{"compound": "HgTi₂S₄", "space_group": "No. 10", "method": "r2SCAN", "formation energy [eV atom⁻¹]": -1.3}
{"compound": "K₃BiO", "space_group": "No. 8", "method": "r²SCAN+rVV10", "formation energy [eV atom⁻¹]": -1.0}
{"compound": "Cu₂₁W₁₁Se₄S₄₀", "space_group": "No. 5", "method": "r2SCAN", "formation energy [eV atom⁻¹]": -0.5}
{"compound": "K2PdAs2", "space_group": "Cmcm", "method": "r²SCAN+rVV10", "formation energy [eV atom⁻¹]": -0.6}
{"compound": "BaCuSi", "space_group": "No. 71", "method": "r2SCAN", "formation energy [eV atom⁻¹]": -0.3}
{"compound": "Al12Hf35N25", "space_group": "C2/m", "method": "r2SCAN", "formation energy [eV atom⁻¹]": -1.5}
{"compound": "KTi₉Ta₃C₈O₆", "space_group": "No. 157", "method": "r2SCAN", "formation energy [eV atom⁻¹]": -1.7}
{"compound": "KLa₃NiPtTe₃", "space_group": "No. 164", "method": "r²SCAN+rVV10", "formation energy [eV atom⁻¹]": -1.4}
{"compound": "Ca₇La₅Os₄O₂₄", "space_group": "No. 1", "method": "r2SCAN", "formation energy [eV atom⁻¹]": -2.8}
{"compound": "KSc₂₁Te₃₂", "space_group": "No. 10", "method": "r²SCAN+rVV10", "formation energy [eV atom⁻¹]": -1.4}
{"compound": "RuIrTe4", "space_group": "P21/c", "method": "r2SCAN", "formation energy [eV atom⁻¹]": -0.3}
{"compound": "LiLu₂I₃", "space_group": "No. 139", "method": "r2SCAN", "formation energy [eV atom⁻¹]": -1.0}
{"compound": "BiScTe3", "space_group": "R3m", "method": "r²SCAN+rVV10", "formation energy [eV atom⁻¹]": -0.8}
{"compound": "Mg₂Zn₂(NH₂)₃F₅", "space_group": "No. 1", "method": "HSE06", "formation energy [eV atom⁻¹]": -1.6}
{"compound": "La₄Ni₃IrAl₄", "space_group": "No. 6", "method": "r²SCAN+rVV10", "formation energy [eV atom⁻¹]": -0.6}
{"compound": "LiAl(CO₃)₂", "space_group": "No. 148", "method": "r²SCAN+rVV10", "formation energy [eV atom⁻¹]": -2.1}
{"compound": "GeSi₃", "space_group": "No. 122", "method": "HSE06+D3", "formation energy [eV atom⁻¹]": 0.0}
{"compound": "Ag₄CdO₅", "space_group": "No. 87", "method": "r2SCAN", "formation energy [eV atom⁻¹]": -0.3}
{"compound": "Sc4Nb4F27", "space_group": "P-1", "method": "r2SCAN", "formation energy [eV atom⁻¹]": -3.7}
{"compound": "Cu₅Sn₄", "space_group": "No. 25", "method": "r2SCAN", "formation energy [eV atom⁻¹]": 0.1}
{"compound": "Ga₂AlGe₃As₃O₁₈", "space_group": "No. 150", "method": "r²SCAN+rVV10", "formation energy [eV atom⁻¹]": -1.8}
{"compound": "Y2Sc3Si4", "space_group": "Pnma", "method": "LDA", "formation energy [eV atom⁻¹]": -0.9}
{"compound": "TiSi₃O₈", "space_group": "No. 3", "method": "HSE06", "formation energy [eV atom⁻¹]": -3.0}
{"compound": "GdFeO3-type YVO₃", "method": "r2SCAN", "formation energy [eV atom⁻¹]": -3.3}